compound	symmetry	functional	lowest optical phonon at the zone centre (negative if imaginary) [cm⁻¹]
SrInAlGe2	P3m1	HISS	60.00
AgSbSe3	Cmcm	r2SCAN	-53.66